Simulation summary

Compound  Symmetry  Method  Bulk modulus [GPa]
As3Ca3La  P213  DFT (r2SCAN)  51
AlFeTi  Imma  DFT (r2SCAN)  130